Crystal  Symmetry  System  Method  Remark  Result
Al$_{5}$W$_{2}$(1 0 0) slab  P4/mbm, #127  13.7 Å film  WC  -  calculated band gap 0.00 eV
Sb$_{2}$Se  P$\bar{3}$m1, #164  neutral interstitial Se, 36-atom cell, Se-rich  LDA+SOC  doubtful: it includes the strain energy of another functional's geometry  defect formation energy 1.16 eV
Al$_{2}$W$_{3}$Ti$_{3}$C$_{4}$  P3m1, #156  -  DFT-PBEsol  -  density of states within about 0.4 eV of the Fermi level 0.452 states/eV per atom
SnInYBr$_{6}$  P312, #149  neutral interstitial Sn, 27-atom cell, from the pure elements  OFR2  doubtful: it includes the strain energy of another functional's geometry  defect formation energy 1.32 eV